Simulation summary

An O atom (bonded to 1 In, 1 Ga and 2 Zn; 3.06 Å from the defect) at an O vacancy holding two H (charge +2; as one H on metal and a hydroxyl; the missing O was bonded to 1 In, 1 Ga and 1 Zn; nearest metals Ga at 1.8 Å, In at 2.4 Å, Zn at 2.5 Å, Zn at 3.0 Å and Ga at 3.6 Å) in amorphous InGaZnO4 was studied in r²SCAN (remark: such values missed their lab check; a learned potential made the glass), where its ¹⁷O quadrupolar coupling constant C_Q equals -3.55 MHz and its quadrupolar asymmetry parameter ηQ equals 0.43.
SiH2I2 adsorbed on methylated amorphous SiO2 with 2.8 Si-CH3/nm² and 1.4 OH/nm² (model of SiOCH) (at a gas pressure of 10 Pa, in a 1.45 nm² simulation cell) was studied in transition-state theory on ωB97M-V//r2SCAN+rVV10 (remark: not checked against measurements; one patch of a glass that a learned potential made; the slab may have a lower form), where its log10(equilibrium coverage) of the molecularly adsorbed species at 250 °C, as a fraction of sites and with reactions neglected equals -7.6.